Relaxed structures from a DFT study of interstitial H near the interface of amorphous Al2O3 on ZnO(11-20)

They can include metastable forms and reference structures, such as a clean host or a free molecule. Learned potentials proposed many of the starting structures, and made any amorphous part.

A periodic cell (Al50HO139Zn64, charge +1), relaxed in r2SCAN:
254
Lattice="11.2082 0 0 0 10.4233 0 0 0 24.4161" pbc="T T T"
Zn 7.532 2.713 0.265
O 3.947 7.172 0.51
O 9.677 1.751 0.601
Zn 3.829 5.171 0.627
O 7.562 10.065 0.586
Zn 9.556 10.217 0.608
O 7.549 4.631 0.685
O 3.797 2.086 0.848
Zn 1.885 2.629 0.832
O 1.876 4.621 0.794
Zn 1.995 7.918 0.803
Zn 7.635 7.953 0.829
O 2 9.821 0.802
Zn 3.745 0.08 0.946
O 9.47 7.29 0.852
Zn 9.304 5.262 0.958
O 6.733 2.096 2.178
Zn 6.641 5.218 2.249
Zn 6.734 0.141 2.304
Zn 10.352 2.53 2.272
O 4.734 4.659 2.29
Zn 4.828 7.816 2.266
O 4.883 9.805 2.34
O 1.041 1.966 2.407
Zn 4.892 2.695 2.405
O 10.411 4.528 2.376
O 6.683 7.215 2.354
Zn 10.481 7.826 2.446
O 10.387 9.78 2.35
Zn 1.039 10.402 2.361
Zn 1.035 5.239 2.499
O 1.127 7.19 2.451
O 3.913 1.972 3.947
O 9.476 1.968 3.937
Zn 7.619 2.631 3.852
O 7.586 4.603 3.909
O 3.915 7.212 3.911
O 7.617 9.798 3.894
Zn 2.035 2.575 3.998
O 2.03 4.554 4.022
Zn 3.877 5.235 3.961
Zn 9.459 5.175 4.004
O 9.487 7.155 4.006
Zn 2.052 7.844 4.045
Zn 7.623 7.814 3.97
O 2.037 9.812 3.988
Zn 3.912 10.411 3.968
Zn 9.484 10.415 3.972
O 6.716 1.961 5.501
Zn 10.435 2.566 5.549
Zn 6.692 5.195 5.541
Zn 6.715 10.405 5.538
O 1.097 1.95 5.61
Zn 4.85 2.59 5.567
O 10.435 4.544 5.59
O 4.822 4.57 5.559
Zn 1.088 5.179 5.636
O 1.104 7.158 5.633
O 6.704 7.172 5.592
Zn 4.842 7.799 5.558
Zn 10.44 7.783 5.606
O 4.848 9.773 5.571
O 10.434 9.762 5.58
Zn 1.091 10.397 5.605
Zn 7.662 2.551 7.121
O 7.645 4.53 7.135
O 7.654 9.745 7.144
O 3.921 1.938 7.176
O 9.526 1.917 7.183
Zn 2.052 2.562 7.216
O 2.04 4.539 7.235
Zn 9.513 5.149 7.222
Zn 3.9 5.174 7.187
O 9.512 7.128 7.219
O 3.916 7.153 7.185
Zn 2.046 7.774 7.246
Zn 7.649 7.77 7.206
O 2.045 9.75 7.206
Zn 3.911 10.382 7.186
Zn 9.521 10.362 7.224
Zn 6.708 5.151 8.734
O 6.75 1.904 8.759
Zn 10.477 2.513 8.79
Zn 4.889 2.552 8.77
O 4.84 4.532 8.805
O 10.46 4.491 8.826
O 6.723 7.127 8.847
Zn 10.472 7.743 8.812
Zn 4.858 7.769 8.797
O 4.859 9.742 8.795
O 10.464 9.719 8.843
Zn 6.733 10.348 8.771
Zn 1.115 10.37 8.823
O 1.148 1.927 8.857
Zn 1.114 5.128 8.866
O 1.13 7.111 8.876
Zn 7.728 2.515 10.331
O 7.663 4.491 10.305
O 7.706 9.664 10.338
O 9.581 1.826 10.424
O 3.988 1.926 10.394
Zn 3.913 5.142 10.417
O 3.958 7.123 10.436
O 9.553 7.059 10.418
Zn 7.689 7.698 10.448
O 2.049 9.711 10.409
Zn 3.907 10.364 10.399
Zn 2.121 2.539 10.455
O 2.043 4.53 10.498
Zn 9.54 5.067 10.466
Zn 2.086 7.747 10.456
Zn 9.578 10.256 10.526
O 6.795 1.837 12.003
Zn 10.633 2.376 11.976
Zn 4.891 2.489 12.05
Zn 6.801 5.099 11.969
O 4.938 9.751 11.988
Zn 6.825 10.24 11.994
O 1.304 1.786 12.118
O 10.515 4.351 12.065
O 4.901 4.514 12.07
Zn 10.457 7.605 12.062
Zn 4.87 7.755 12.064
Zn 1.181 10.23 12.132
Zn 1.149 5.098 12.209
O 6.723 7.079 12.241
O 1.214 7.158 12.229
O 10.495 9.591 12.204
O 7.996 4.142 13.11
O 9.204 6.529 13.225
O 8.008 9.308 13.225
O 2.65 9.418 13.213
O 9.3 1.539 13.402
O 3.737 1.619 13.381
Al 7.756 2.455 13.383
O 2.468 4.185 13.403
O 3.76 6.788 13.427
Al 9.643 4.831 13.622
Al 4.021 5.024 13.569
Al 7.828 7.587 13.591
Al 2.283 7.761 13.573
Al 4.133 10.328 13.562
Al 2.168 2.399 13.693
Al 9.575 9.967 13.882
O 0.578 2.879 14.339
O 0.206 5.551 14.321
O 11.087 0.275 14.598
O 5.429 9.97 14.639
O 6.785 2.01 14.782
Al 10.394 1.968 14.824
O 9.904 8.364 14.816
O 4.916 4.219 14.851
O 9.509 3.72 15.056
Al 11.103 7.077 15.105
O 1.333 8.115 15.076
Al 1.284 4.349 15.265
Al 6.8 0.296 15.355
O 7.459 7.388 15.364
O 8.556 10.41 15.533
O 2.42 0.364 15.707
O 2.741 5.539 15.719
Al 0.98 9.857 15.685
O 2.496 2.988 15.811
Al 6.171 3.239 15.922
Al 3.782 4.126 16.248
O 6.853 4.891 16.256
Al 8.96 7.857 16.264
Al 6.28 6.548 16.471
O 4.898 7.742 16.511
O 10.159 1.862 16.597
O 10.286 6.696 16.626
Al 3.134 1.513 16.842
Al 9.964 3.616 16.758
O 0.349 4.419 16.828
O 4.666 2.671 16.931
Al 3.403 6.667 16.992
O 6.382 0.157 17.076
Al 9.476 0.248 17.075
O 11.086 9.76 17.198
O 7.309 2.782 17.316
O 4.542 5.356 17.486
Al 5.16 9.292 17.506
O 1.755 6.869 17.724
O 8.71 8.797 17.709
O 3.888 10.411 17.83
Al 7.424 4.588 17.916
Al 0.166 5.92 17.946
O 7.154 6.585 18.049
O 9.192 4.461 18.139
Al 7.079 1.334 18.244
O 2.176 1.615 18.452
O 8.707 0.762 18.62
O 3.888 7.746 18.757
Al 11.066 9.074 18.85
O 2.778 4.164 18.909
Al 7.599 8.088 18.889
Al 4.51 4.434 19.042
Al 1.326 3.067 19.13
O 10.746 7.33 19.136
O 6.115 9.089 19.113
Al 2.829 0.144 19.207
O 6.269 4.148 19.232
Al 2.2 7.623 19.237
O 1.615 9.26 19.294
O 10.879 2.391 19.385
O 0.371 4.758 19.352
H 4.567 7.474 19.383
Al 9.972 3.964 19.734
O 6.3 1.486 19.912
Al 9.699 1.277 20.113
O 10.378 9.957 20.215
O 8.646 2.788 20.299
Al 5.734 10.272 20.441
Al 6.982 3.149 20.549
O 8.177 7.741 20.502
O 2.12 6.595 20.553
Al 2.37 4.788 20.747
Al 9.829 6.966 20.659
O 3.928 10.31 20.651
O 4.224 4.74 20.79
O 1.759 3.059 20.905
O 9.496 5.238 20.913
O 6.895 4.41 21.81
O 11.048 7.637 21.795
O 6.652 9.655 21.819
O 1.39 0.171 22.035
O 10.159 1.19 21.988
Al 10.885 9.934 21.981
Al 5.306 5.096 22.127
O 5.462 6.866 22.109
Al 7.123 7.793 22.125
Al 1.645 1.977 22.237
Al 1.606 7.079 22.219
Al 3.146 10.122 22.349
O 1.893 5.256 22.447
Al 8.673 4.949 22.525
O 2.94 8.276 22.527
O 3.308 1.587 22.723
O 8.497 6.798 22.787
O 8.778 3.295 23.102
Al 10.121 2.28 23.391
Al 4.585 7.934 23.409
O 0.678 2.796 23.524
O 4.641 4.181 23.51
O 10.169 9.23 23.458
O 6.135 1.583 23.607
O 10.307 5.312 23.607
Al 10.23 7.367 23.577
O 4.526 9.816 23.57
Al 6.369 10.174 23.6
Al 4.566 2.403 23.676
Al 0.846 5.043 23.812
O 6.4 8.25 23.798
O 0.874 6.979 23.951

A periodic cell (Al50HO139Zn64, charge +1), relaxed in r2SCAN:
254
Lattice="11.2082 0 0 0 10.4233 0 0 0 24.4161" pbc="T T T"
Zn 7.622 2.728 0.261
O 3.951 7.183 0.52
O 9.614 1.724 0.568
O 7.538 9.939 0.633
Zn 9.545 10.185 0.6
O 7.585 4.614 0.744
Zn 3.84 5.176 0.676
Zn 1.867 2.625 0.8
O 1.883 4.643 0.826
O 9.486 7.298 0.822
Zn 7.613 7.85 0.799
O 2.023 9.845 0.84
O 3.802 2.115 0.867
Zn 9.345 5.259 0.889
Zn 2.015 7.954 0.858
Zn 3.753 0.122 0.992
O 6.728 2.07 2.206
Zn 10.325 2.521 2.236
Zn 6.731 0.123 2.341
O 4.736 4.66 2.337
Zn 6.647 5.192 2.283
Zn 4.828 7.818 2.303
O 1.02 1.981 2.391
Zn 4.899 2.693 2.436
O 10.4 4.521 2.356
O 6.672 7.194 2.364
Zn 10.463 7.825 2.436
O 4.873 9.803 2.38
O 10.376 9.781 2.354
Zn 1.023 10.42 2.375
Zn 1.016 5.229 2.526
O 1.113 7.185 2.455
O 9.463 1.963 3.912
Zn 7.604 2.62 3.869
O 7.574 4.591 3.95
O 3.897 7.217 3.935
O 7.603 9.787 3.937
O 3.894 1.971 3.963
Zn 2.017 2.576 3.98
O 2.02 4.554 4.038
Zn 3.864 5.238 3.994
Zn 9.444 5.167 3.979
O 9.473 7.148 3.992
Zn 7.609 7.804 3.978
O 2.017 9.815 4.003
Zn 3.895 10.411 4.007
Zn 9.468 10.413 3.975
Zn 2.033 7.85 4.051
O 6.687 1.956 5.51
Zn 10.41 2.57 5.524
O 1.069 1.95 5.584
Zn 4.826 2.591 5.586
O 10.41 4.547 5.581
O 4.802 4.572 5.591
Zn 1.06 5.185 5.635
Zn 6.671 5.198 5.566
O 1.079 7.163 5.631
O 6.682 7.176 5.603
Zn 4.821 7.805 5.586
Zn 10.414 7.783 5.594
O 4.819 9.779 5.622
O 10.407 9.762 5.591
Zn 1.065 10.399 5.615
Zn 6.69 10.402 5.573
O 9.486 1.919 7.145
Zn 7.625 2.559 7.124
O 3.89 1.944 7.192
Zn 2.026 2.572 7.174
O 2.016 4.546 7.227
O 7.612 4.537 7.168
Zn 3.875 5.185 7.214
Zn 9.479 5.155 7.206
O 9.481 7.134 7.204
O 3.894 7.166 7.214
Zn 2.023 7.783 7.237
Zn 7.62 7.776 7.222
O 2.014 9.756 7.22
O 7.61 9.752 7.2
Zn 3.882 10.389 7.245
Zn 9.481 10.368 7.225
O 6.701 1.908 8.748
Zn 10.435 2.521 8.745
O 1.099 1.924 8.792
Zn 4.846 2.563 8.793
O 4.803 4.545 8.832
O 10.426 4.497 8.812
Zn 1.077 5.143 8.845
Zn 6.665 5.174 8.758
Zn 10.44 7.749 8.794
Zn 4.825 7.796 8.831
Zn 1.071 10.37 8.831
Zn 6.678 10.354 8.822
O 1.1 7.124 8.862
O 6.686 7.149 8.86
O 10.411 9.723 8.858
O 4.796 9.77 8.888
O 9.495 1.828 10.343
Zn 2.103 2.561 10.335
Zn 7.66 2.568 10.304
O 3.958 1.941 10.425
O 7.597 4.539 10.353
Zn 9.485 5.064 10.444
O 9.496 7.053 10.373
Zn 2.084 7.761 10.423
O 1.977 9.72 10.435
O 7.616 9.664 10.434
O 2.031 4.542 10.456
Zn 3.906 5.176 10.462
O 3.958 7.163 10.486
Zn 7.635 7.687 10.482
Zn 9.486 10.273 10.511
Zn 3.847 10.375 10.53
O 1.194 1.763 11.939
Zn 10.536 2.382 11.895
O 6.763 1.87 11.962
O 10.481 4.343 12.024
Zn 10.408 7.545 12.01
Zn 6.697 10.278 12.027
Zn 4.866 2.539 12.088
O 4.88 4.572 12.109
Zn 1.098 5.104 12.14
Zn 6.788 5.17 12.067
O 1.151 7.139 12.148
Zn 4.87 7.798 12.143
Zn 1.02 10.197 12.134
O 10.303 9.523 12.225
O 4.829 9.793 12.179
O 6.774 7.192 12.31
O 7.999 4.14 13.132
O 9.202 6.508 13.216
O 2.49 9.4 13.211
O 9.351 1.549 13.309
O 3.621 1.644 13.338
Al 7.787 2.442 13.319
O 2.424 4.163 13.316
Al 2.043 2.41 13.396
O 3.693 6.812 13.41
Al 2.174 7.718 13.514
Al 9.655 4.79 13.63
Al 3.959 5.04 13.639
O 7.731 9.536 13.603
Al 7.899 7.645 13.728
Al 3.875 10.376 13.776
Al 9.591 9.968 13.945
O 0.599 2.799 14.309
O 0.165 5.528 14.272
O 0.003 0.199 14.496
O 6.817 1.895 14.669
O 4.973 4.156 14.793
O 9.627 8.309 14.828
O 5.239 9.996 14.843
Al 10.378 1.877 14.855
O 1.215 8.034 15.024
Al 7.066 0.16 15.126
O 9.553 3.638 15.071
Al 10.915 7.053 15.058
Al 1.319 4.292 15.186
O 7.323 7.231 15.339
O 8.871 0.322 15.503
O 2.816 5.447 15.479
O 2.644 0.242 15.562
Al 1.104 9.809 15.611
Al 6.201 3.061 15.879
O 2.439 2.999 15.993
Al 3.859 4.015 16.215
O 6.911 4.724 16.375
Al 8.736 7.615 16.51
O 4.762 7.718 16.458
Al 6.222 6.403 16.575
O 10.262 6.659 16.641
Al 5.055 9.497 16.554
O 10.48 1.872 16.657
O 4.706 2.503 16.726
Al 10.184 3.612 16.738
O 0.46 4.557 16.734
Al 3.402 6.582 16.689
Al 3.173 1.5 16.8
O 6.635 10.28 16.826
Al 9.71 0.237 17.137
O 0.2 9.784 17.199
O 7.21 2.432 17.343
O 4.624 5.361 17.273
O 8.957 8.97 17.616
O 2.039 6.877 17.744
O 4.066 10.369 17.693
O 7.378 7.038 17.798
Al 7.516 4.08 17.877
Al 0.346 5.997 17.921
O 9.244 4.29 18.075
Al 7.105 0.91 18.296
O 2.377 1.596 18.5
O 8.866 0.802 18.644
Al 7.758 8.438 18.839
Al 0.3 9.056 18.843
O 2.966 4.305 19.017
O 10.911 7.378 19.057
Al 3.13 0.109 19.157
Al 1.523 3.12 19.16
O 6.384 4.343 19.211
O 0.455 4.755 19.22
Al 4.63 5.041 19.156
O 6.598 9.698 19.211
Al 2.794 7.426 19.301
O 2.084 9.088 19.282
O 11.06 2.417 19.438
O 4.457 6.875 19.418
Al 10.1 3.981 19.682
O 6.395 1.664 20.032
Al 9.852 1.306 20.086
O 10.71 9.993 20.121
O 8.775 2.872 20.304
O 8.307 7.861 20.437
Al 7.085 3.257 20.501
Al 9.963 7.053 20.542
Al 5.926 0.066 20.602
O 2.063 6.544 20.558
O 4.125 10.352 20.682
O 9.649 5.324 20.837
Al 2.553 4.788 20.863
H 5.047 6.957 20.879
O 1.856 3.118 20.961
O 4.363 4.671 20.969
O 7.055 4.485 21.827
O 5.516 6.919 21.828
O 11.119 7.751 21.76
O 6.795 9.721 21.948
Al 10.992 9.896 21.934
O 1.498 0.166 22.044
O 10.181 1.129 21.953
Al 7.275 7.886 22.051
Al 1.736 1.967 22.237
Al 5.463 5.052 22.224
Al 1.67 7.135 22.184
Al 3.253 10.159 22.32
Al 8.83 4.994 22.429
O 3.054 8.295 22.474
O 2.057 5.324 22.553
O 3.413 1.608 22.728
O 8.577 6.841 22.737
O 8.932 3.376 23.113
Al 10.169 2.225 23.357
O 10.208 9.265 23.446
O 0.727 2.652 23.54
Al 10.263 7.423 23.546
Al 4.588 7.987 23.455
O 4.801 4.208 23.634
O 10.406 5.399 23.573
O 4.588 9.832 23.627
O 6.201 1.589 23.685
Al 4.636 2.422 23.726
O 6.389 8.07 23.724
Al 6.411 10.191 23.666
Al 0.935 5.216 23.858
O 0.931 7.091 23.929

A periodic cell (Al50HO139Zn64, charge -1), relaxed in r2SCAN:
254
Lattice="11.2082 0 0 0 10.4233 0 0 0 24.4161" pbc="T T T"
Zn 7.448 2.775 0.291
O 3.968 7.229 0.522
O 9.743 1.7 0.609
Zn 3.817 5.228 0.63
O 7.569 10.058 0.628
Zn 9.556 10.179 0.577
Zn 7.596 7.968 0.695
Zn 1.8 2.638 0.838
O 1.856 4.641 0.779
O 7.525 4.644 0.755
O 9.446 7.294 0.798
Zn 1.991 7.92 0.762
O 1.98 9.813 0.837
Zn 3.746 0.033 0.911
O 3.672 2.049 0.95
Zn 9.294 5.262 0.901
Zn 6.722 0.167 2.297
O 6.695 2.119 2.282
Zn 10.305 2.537 2.272
O 4.708 4.676 2.303
Zn 6.609 5.253 2.285
O 6.686 7.255 2.29
Zn 4.821 7.847 2.259
O 0.994 1.983 2.447
Zn 4.849 2.699 2.414
O 10.381 4.537 2.367
O 1.107 7.195 2.434
Zn 10.454 7.818 2.393
O 4.87 9.826 2.361
O 10.371 9.771 2.356
Zn 1.014 10.421 2.363
Zn 1.01 5.245 2.473
Zn 7.6 2.663 3.902
O 7.57 4.638 3.942
O 3.901 7.231 3.908
Zn 7.61 7.838 3.92
O 7.6 9.817 3.911
Zn 3.889 0.018 3.955
Zn 9.465 0.004 3.957
O 3.882 1.999 3.988
O 9.454 1.984 3.96
Zn 2.008 2.595 4.005
O 2.003 4.577 4.018
Zn 9.447 5.194 3.988
Zn 3.851 5.254 3.962
O 9.474 7.173 3.985
Zn 2.031 7.862 4.016
O 2.018 9.829 4
Zn 6.701 0.002 5.543
Zn 4.829 7.826 5.543
O 1.081 1.972 5.633
O 6.699 1.983 5.55
Zn 4.839 2.618 5.581
Zn 10.422 2.587 5.557
O 4.808 4.599 5.565
O 10.419 4.567 5.59
Zn 1.071 5.204 5.631
Zn 6.676 5.231 5.562
O 1.091 7.183 5.624
O 6.696 7.207 5.571
Zn 10.424 7.805 5.58
O 4.833 9.797 5.56
O 10.415 9.784 5.582
Zn 1.071 10.419 5.604
O 7.638 4.556 7.147
O 9.523 1.941 7.2
O 3.906 1.963 7.189
Zn 2.038 2.584 7.235
Zn 7.659 2.576 7.151
O 2.026 4.562 7.233
Zn 3.886 5.198 7.192
Zn 9.507 5.171 7.226
O 3.905 7.174 7.171
O 9.506 7.151 7.205
Zn 2.034 7.796 7.237
Zn 7.642 7.794 7.191
O 2.026 9.772 7.206
O 7.643 9.767 7.152
Zn 3.891 10.409 7.161
Zn 9.507 10.384 7.227
O 4.857 9.754 8.744
O 6.747 1.919 8.779
Zn 10.475 2.529 8.812
Zn 4.89 2.571 8.774
O 10.452 4.508 8.83
O 4.841 4.551 8.798
Zn 6.71 5.172 8.755
O 6.725 7.147 8.838
Zn 4.855 7.784 8.782
Zn 10.463 7.76 8.804
O 10.446 9.735 8.845
Zn 1.092 10.389 8.825
Zn 6.731 10.36 8.792
O 1.146 1.945 8.879
Zn 1.105 5.143 8.873
O 1.123 7.127 8.867
O 7.672 4.488 10.306
Zn 3.883 10.386 10.326
O 9.595 1.829 10.44
O 3.984 1.944 10.387
Zn 7.739 2.507 10.357
Zn 3.908 5.138 10.421
O 3.947 7.116 10.4
O 9.555 7.069 10.405
Zn 7.694 7.722 10.45
O 2.038 9.714 10.39
O 7.696 9.686 10.355
Zn 2.113 2.543 10.503
O 2.039 4.535 10.49
Zn 9.545 5.076 10.492
Zn 2.081 7.751 10.459
Zn 9.573 10.255 10.556
O 4.92 9.726 11.851
O 6.8 1.826 12.008
Zn 10.657 2.36 12.01
Zn 6.806 5.082 11.979
Zn 4.872 7.74 12.029
Zn 4.899 2.494 12.052
O 10.534 4.339 12.068
O 4.905 4.512 12.06
Zn 10.47 7.6 12.066
Zn 1.202 10.233 12.143
Zn 6.807 10.214 12.069
O 1.325 1.774 12.156
Zn 1.164 5.083 12.23
O 6.724 7.062 12.208
O 1.226 7.15 12.228
O 10.536 9.581 12.195
O 8.014 4.129 13.104
O 8.098 9.236 13.146
O 9.219 6.496 13.166
O 2.685 9.398 13.184
O 9.312 1.536 13.39
O 3.761 1.601 13.362
Al 7.765 2.445 13.392
O 2.478 4.157 13.383
O 3.764 6.774 13.379
Al 4.175 10.314 13.444
Al 9.663 4.818 13.633
Al 4.014 5.017 13.573
Al 7.852 7.545 13.553
Al 2.303 7.752 13.573
Al 2.203 2.37 13.806
Al 9.596 9.918 13.898
O 0.218 5.553 14.333
O 5.601 9.958 14.334
O 0.57 2.872 14.352
O 11.098 0.252 14.589
Al 10.391 1.941 14.829
O 6.783 2.004 14.773
O 4.922 4.221 14.838
O 9.937 8.316 14.834
O 9.518 3.711 15.068
O 1.376 8.13 15.082
Al 11.164 7.072 15.158
Al 6.803 0.268 15.316
Al 1.285 4.351 15.287
O 7.516 7.307 15.298
O 8.564 10.4 15.477
O 2.408 0.432 15.637
O 2.742 5.56 15.7
Al 0.996 9.872 15.701
O 2.521 2.999 15.751
Al 6.159 3.207 15.93
Al 3.787 4.16 16.248
O 6.858 4.851 16.248
O 4.968 7.705 16.311
Al 8.965 7.755 16.272
Al 6.308 6.527 16.416
O 10.144 1.815 16.591
O 10.315 6.639 16.639
Al 3.162 1.504 16.842
Al 9.982 3.572 16.772
O 4.647 2.679 16.905
O 0.37 4.372 16.861
O 6.29 0.086 16.964
Al 3.457 6.746 16.99
Al 9.45 0.175 17.075
O 11.12 9.745 17.208
O 7.266 2.721 17.321
O 4.539 5.359 17.477
O 8.736 8.807 17.639
Al 5.047 9.144 17.613
O 1.752 6.829 17.745
O 3.886 0.034 17.782
Al 7.42 4.531 17.901
Al 0.204 5.91 17.991
O 7.233 6.621 17.959
O 9.184 4.409 18.13
Al 6.973 1.215 18.19
O 2.156 1.611 18.422
O 3.924 7.889 18.43
O 8.652 0.728 18.594
O 2.769 4.155 18.89
Al 7.606 8.127 18.85
Al 11.128 9.04 18.868
Al 4.507 4.469 19.049
Al 1.31 3.042 19.119
O 10.695 7.312 19.119
O 6.228 9.223 19.05
Al 2.866 0.157 19.195
O 6.272 4.191 19.227
Al 2.401 7.665 19.172
O 1.655 9.253 19.316
O 10.849 2.363 19.358
O 0.363 4.736 19.395
Al 9.943 3.919 19.727
O 6.178 1.502 19.78
Al 9.643 1.246 20.083
O 10.382 9.946 20.202
O 8.619 2.753 20.306
Al 6.917 3.034 20.476
O 2.199 6.624 20.492
O 8.156 7.712 20.473
Al 9.794 6.924 20.626
Al 5.816 10.213 20.553
O 3.931 10.345 20.643
Al 2.343 4.785 20.692
O 4.194 4.658 20.807
O 1.747 3.029 20.888
O 9.436 5.194 20.881
H 5.741 8.492 21.225
O 6.826 4.224 21.823
O 11.024 7.542 21.769
O 6.908 0.057 21.886
O 1.386 0.154 22.036
O 10.185 1.218 21.979
Al 6.989 7.604 22.02
Al 10.875 9.967 21.966
Al 1.624 1.962 22.229
Al 5.237 4.895 22.195
Al 1.621 7.079 22.152
Al 3.166 10.119 22.311
O 1.852 5.258 22.38
Al 8.595 4.885 22.466
O 5.439 6.576 22.459
O 2.952 8.272 22.516
O 3.269 1.572 22.765
O 8.405 6.692 22.753
O 8.772 3.302 23.191
Al 10.115 2.272 23.402
Al 4.619 7.943 23.364
O 10.183 9.199 23.42
O 0.671 2.81 23.52
Al 10.23 7.327 23.523
O 4.524 4.096 23.596
O 10.31 5.32 23.588
O 6.473 8.402 23.583
O 4.537 9.839 23.556
Al 6.441 10.308 23.558
Al 4.463 2.354 23.797
Al 0.847 5.054 23.773
O 6.046 1.642 23.929
O 0.892 6.979 23.917
